According to RPBE ΔSCF on r2SCAN+rVV10 geometries, a surface Ru atom (bonded to 9 Ru, and to C of the adsorbate; 1.1 Å below the adsorbate-free surface's top heavy atom) beside intact adsorbed CO on Ru(0001) surface with a 1/4 ML p(2×2) oxygen adlayer in hcp hollow sites (adsorbed at a surface density of 0.99 × 10¹⁴ per cm²) has a Ru 3d5/2 BE (vs. EF, one-point calibration to experiment) of 279.80 eV and a XPS chemical shift of Ru 3d5/2 from the substrate component of -0.20 eV.